Simulation summary

a bilayer of α-In2Se3-type In2S3 (fourfold side down) on α-In2Se3-type In2S3 (fourfold side up) in AcBbA CbBaC stacking (sites lettered from the bottom, anions in capitals) was studied in HSE06 on r²SCAN+rVV10 geometries (remark: not checked against measurements; a layer's own planes slip at some shifts, so it may keep its form only by symmetry), where its valence band maximum relative to the vacuum above (at 0.25 of the way from Γ to M) equals -7.745 eV, its share of the valence band maximum on layer 1 from the bottom equals 50 %, its share of the valence band maximum on layer 2 from the bottom equals 50 %, its conduction band minimum relative to the vacuum above (at Γ) equals -5.906 eV, its share of the conduction band minimum on layer 1 from the bottom equals 50 % and its share of the conduction band minimum on layer 2 from the bottom equals 50 %.
The reaction N-H* + ZrCl4 → N-ZrCl3* + HCl (first ligand exchange) on Si(100)-(2×1), with one NH2 and one H on each dimer, and every NH2 on the same side of the row (1.18 nm² cell) was studied in r²SCAN+rVV10, where its zero-point correction to the activation barrier (from the adsorbed state) equals -0.02 eV, its zero-point correction to the transition-state energy (relative to the separated reactants) equals 0.04 eV, its zero-point correction to the adsorption energy before reaction equals 0.06 eV and its zero-point correction to the reaction energy (from the separated reactants to the separated products) equals -0.10 eV.
The reaction N-AlMe2* + NH3 → N-AlMe(NH2)* + CH4 (co-reactant's ligand exchange; following N-H* + AlMe3 → N-AlMe2* + CH4; the grafted Al is bonded to one N and two NH2 of the surface) on β-Si3N4(0001), surface coverage 6.0 NH2 nm⁻² and 6.0 NH nm⁻² (1.50 nm² cell) was studied in transition-state theory on r²SCAN+rVV10 (remark: this method missed its lab check on barriers), where its log10 of the rate of crossing the barrier in s⁻¹ (from the gas at 1 Torr, per free site, 100 °C) equals -15.2, its log10 of the rate of crossing the barrier in s⁻¹ (from the gas at 1 Torr, per free site, 200 °C) equals -11.5, its log10 of the rate of crossing the barrier in s⁻¹ (from the gas at 1 Torr, per free site, 300 °C) equals -9.1, its log10 of the rate of crossing the barrier in s⁻¹ (from the gas at 1 Torr, per free site, 400 °C) equals -7.4, its log10 of the rate constant of crossing the barrier in s⁻¹ (from the adsorbed state, 100 °C) equals -9.7 and its log10 of the rate constant of crossing the barrier in s⁻¹ (from the adsorbed state, 200 °C) equals -5.1.
a free-standing (100) film of 6 cation layers cut from antipolar orthorhombic (Pbca) ZrO2 (indexed on a 10.1 × 5.3 × 5.1 Å cell, with 4 H2O taken up on each face per 27 Å² cell) was studied in r²SCAN+rVV10 (remark: not checked against measurements), where its mean bond length in cation layer 1 (counted from the surface, mean of both faces) equals 2.140 Å, its mean bond length in cation layer 2 (counted from the surface, mean of both faces) equals 2.151 Å and its mean bond length in cation layer 3 (counted from the surface, mean of both faces) equals 2.150 Å.
Within ωB97X-D3(BJ), the gas-phase reaction CH3CH2OH + SiCl(OSiH3)3 → HCl + Si(OSiH3)3(OCH2CH3) (second reactant: a molecular model of a chloride; surface modeled: silica) is found to have an activation entropy at 298 K and 1 bar (from separated reactants, singlet path) of -229.9 J/(mol K) and a zero-point contribution to the activation enthalpy (from separated reactants, singlet path) of 10.1 kJ/mol.
Within rev-vdW-DF2//PBE0-D3(BJ), the gas-phase reaction Ni(PF3)4 → Ni(PF3)3 + PF3 (remark: the same calculation in ωB97M-V missed its lab check) is found to have a reaction enthalpy at 298 K of 135.3 kJ/mol.
cleavage of the CH3CHCF3–H bond in gas-phase CF3CH2CH3 (parent molecule: 1,1,1-trifluoropropane) was studied in B2GP-PLYP-D3(BJ)//ωB97X-D3(BJ) (remark: not checked against measurements), where its bond dissociation energy at 0 K equals 4.20 eV.
gaseous YCl (name: yttrium monochloride) was studied in r²SCAN-D4//ωB97X-D3(BJ) (remark: not checked against measurements), where its vertical ionization energy equals 6.15 eV, its adiabatic ionization energy equals 6.18 eV, its vertical electron affinity equals 0.93 eV, its adiabatic electron affinity equals 1.03 eV and its anion vertical detachment energy equals 1.15 eV.
a neutral F atom interacting with a neutral Br atom in vacuum (lowest electronic state found, relative to the separate atoms) was studied in scalar-relativistic ωB97M-V (remark: not checked against measurements), where its interaction energy (1.6 Å apart) equals -2.244 eV.
Within r²SCAN, arsenic at the zinc position in O1 Zn1 (charge +3) is found to have an on-site force constant of As (softest direction) of 42.8 eV/Å², an on-site force constant of As (intermediate direction) of 44.9 eV/Å² and an on-site force constant of As (stiffest direction) of 44.9 eV/Å².
Within rev-vdW-DF2, CH3NHCH2CH2N(CH3)CH3 adsorbed on Ni/Si-terminated NiSi(111) (remark: this method missed its lab check on binding energies) is found to have a harmonic free energy of adsorption at 10 Pa (200 °C) of -0.24 eV, a harmonic free energy of adsorption at 10 Pa (300 °C) of 0.07 eV and a harmonic free energy of adsorption at 10 Pa (400 °C) of 0.39 eV.
substitutional hydrogen on an oxygen site, H_O, in amorphous indium tin zinc oxide (In:Sn:Zn = 3:1:2) (Fermi level at the conduction band minimum, against ½O2 and ½H2) was studied in HSE06 (remark: a learned potential made the glass; not checked against measurements; some of its traps are shallow in r2SCAN, and may ionise in a larger cell), where its standard deviation over sites of the formation energy (charge -1) equals 0.83 eV.
Within transition-state theory on optB88-vdW//r²SCAN+rVV10, the reaction Hf(NMe2)4 → C8H23HfN4* + H* (by C-H scission; Hf(NMe2)4 = tetrakis(dimethylamido)hafnium) at a full inhibitor layer of aniline (bound by aniline → aniline*; 1.8 per nm²), less one molecule per cell, on bare Pt(111) (1.67 nm² cell, gas at 10 Pa) (remark: not checked against measurements; assumes that the H is carried off; with estimated vibrations) is found to have a log10 of the net rate per site in s⁻¹, ignoring competing reactions (150 °C) of 2.0, a log10 of the net rate per site in s⁻¹, ignoring competing reactions (250 °C) of 3.8 and a log10 of the net rate per site in s⁻¹, ignoring competing reactions (350 °C) of 3.8.
the gas-phase ion-pair formation e⁻ + HfCl → Hf⁺ + Cl⁻ + e⁻ was studied in r²SCAN-D4//ωB97X-D3(BJ) (remark: not checked against measurements; includes a large, rough spin-orbit shift; an atom's spin-orbit lowering may be too small), where its thermochemical threshold energy at 0 K equals 8.09 eV.
Within HSE06, V_O in amorphous In-Ga-Zn-O (In:Ga:Zn = 3:2:1 at. ratio) (mean over 4 sites with 2 In + 2 Ga around the O site) (remark: a learned potential made the glass; not checked against measurements; the RPA puts such levels lower in energy; some of its traps are shallow in r2SCAN, and may ionise in a larger cell) is found to have a transition level below conduction band (+2/0) of -0.30 eV.
the (31-43) twin boundary in hcp Ru was studied in PBEsol (remark: not checked against measurements), where its work of separation equals 5.11 J/m².